{"compound": "Si2CGe", "space_group": "Cm", "method": "DFT (PBEsol)", "DOS within ~0.4 eV of E_F [states/eV per atom]": 0.188}
{"compound": "LaCrGe3 (lanthanum chromium germanide)", "space_group": "P6_3/mmc, No. 194", "system": "Cr-site Mn, with 25% manganese", "method": "DFT (PBE)", "DOS within ~0.4 eV of E_F [states/eV per atom]": 0.440, "electron spin polarization in an energy window around E_F [%]": -11.35, "net spin magnetic moment per cell [Bohr magnetons]": 4.615, "maximum local spin moment [Bohr magnetons]": 1.423}
{"compound": "rutile RuO2", "system": "neutral B at an interstitial site, cell size N_atoms = 24", "method": "DFT (PBE)", "DOS within ~0.4 eV of E_F [states/eV per atom]": 0.538}
{"compound": "ε-ZrH2", "method": "DFT (PBEsol)", "DOS within ~0.4 eV of E_F [states/eV per atom]": 0.226}
{"compound": "Mg-Pt-Ag compound Mg2PtAg", "space_group": "P4/mmm, No. 123", "system": "neutral Mg monovacancy, cell size N_atoms = 32", "method": "WC", "DOS within ~0.4 eV of E_F [states/eV per atom]": 0.315}
{"compound": "Ti-Ga-Al compound Ti6GaAl5", "space_group": "C2/m, No. 12", "system": "neutral Al-on-Ti antisite defect (next to 6 Al, 2 Ga and 4 Ti), cell size N_atoms = 36", "method": "DFT (PBEsol)", "DOS within ~0.4 eV of E_F [states/eV per atom]": 0.796}
{"compound": "YCl (yttrium chloride)", "system": "sheet", "method": "DFT (PBEsol)", "remark": "doubtful", "DOS within ~0.4 eV of E_F [states/eV per atom]": 1.063}
{"compound": "Hf2SiAs3", "space_group": "P-4m2, No. 115", "method": "DFT-LDA", "DOS within ~0.4 eV of E_F [states/eV per atom]": 0.298}
{"compound": "Ag-Cu-Al compound AgCu2Al3", "space_group": "P2/m, No. 10", "system": "neutral Ag monovacancy, cell size N_atoms = 36", "method": "DFT (PBEsol)", "DOS within ~0.4 eV of E_F [states/eV per atom]": 0.327}
{"compound": "awaruite (FeNi3)", "system": "Fe-site Zn, with 25% zinc", "method": "DFT (PBEsol)", "DOS within ~0.4 eV of E_F [states/eV per atom]": 0.812, "electron spin polarization in an energy window around E_F [%]": -47.01, "net spin magnetic moment per cell [Bohr magnetons]": 14.92, "maximum local spin moment [Bohr magnetons]": 2.763}
{"compound": "Ta2Mo3C5", "space_group": "P-6m2", "system": "O substituting for C (site 3 of 3), 20% O", "method": "DFT-LDA", "DOS within ~0.4 eV of E_F [states/eV per atom]": 0.445}
{"compound": "Bi3Sb3Se4S2", "space_group": "P3m1, No. 156", "system": "neutral Sb monovacancy (site 3 of 3), cell size N_atoms = 36", "method": "DFT-LDA", "DOS within ~0.4 eV of E_F [states/eV per atom]": 0.283}
{"compound": "MoHfW2S4Se4", "space_group": "Pm, No. 6", "method": "r2SCAN+rVV10", "remark": "doubtful", "DOS within ~0.4 eV of E_F [states/eV per atom]": 0.300}
{"compound": "Li-Ga compound Li3Ga2", "space_group": "R-3m, No. 166", "system": "Ga-site Al, site fraction 1/14", "method": "DFT (PBEsol)", "DOS within ~0.4 eV of E_F [states/eV per atom]": 0.180}
{"compound": "bcc Ta", "system": "substitutional Hf, with 6.25% hafnium", "method": "WC", "DOS within ~0.4 eV of E_F [states/eV per atom]": 1.310}
{"compound": "ordered Ta0.5Nb0.5C", "space_group": "R-3m, No. 166", "system": "neutral Nb-on-Ta antisite defect, cell size N_atoms = 28", "method": "DFT (PBEsol)", "DOS within ~0.4 eV of E_F [states/eV per atom]": 0.329}
{"compound": "ordered Ge0.5SiSn0.5C", "space_group": "Cm, No. 8", "system": "neutral Sn-on-Ge antisite defect, cell size N_atoms = 36", "method": "r2SCAN meta-GGA", "DOS within ~0.4 eV of E_F [states/eV per atom]": 0.079}
{"compound": "ordered In0.5Al0.5P0.5Sb0.5", "space_group": "P3m1, No. 156", "method": "DFT-LDA", "DOS within ~0.4 eV of E_F [states/eV per atom]": 0.126}
{"compound": "fluorite-type CuAl2", "space_group": "Fm-3m, No. 225", "system": "neutral Al-on-Cu antisite defect, cell size N_atoms = 24", "method": "DFT (PBEsol)", "DOS within ~0.4 eV of E_F [states/eV per atom]": 0.277}
{"compound": "ordered Zr0.5Ti0.5Si2", "space_group": "F222, No. 22", "system": "Ti-site W, with 16.7% tungsten", "method": "optB88-vdW", "DOS within ~0.4 eV of E_F [states/eV per atom]": 0.338}
{"compound": "PbGe3", "space_group": "P63mc", "system": "In substituting for Pb, 1 in 8", "method": "DFT (PBEsol)", "remark": "doubtful", "DOS within ~0.4 eV of E_F [states/eV per atom]": 0.171}
{"compound": "Cd4S3O", "space_group": "Pm-3m, No. 221", "method": "RPBE", "remark": "doubtful", "DOS within ~0.4 eV of E_F [states/eV per atom]": 0.057}
{"compound": "TiWS2Te2", "space_group": "P-6m2, No. 187", "system": "Te-site Sb, site fraction 1/8", "method": "vdW-DF-C09", "DOS within ~0.4 eV of E_F [states/eV per atom]": 0.456, "electron spin polarization in an energy window around E_F [%]": 2.74, "net spin magnetic moment per cell [Bohr magnetons]": 0.622, "maximum local spin moment [Bohr magnetons]": 0.133}
{"compound": "Sr5SbP2O12", "space_group": "P2/m, No. 10", "method": "DFT (PBEsol)", "DOS within ~0.4 eV of E_F [states/eV per atom]": 0.110}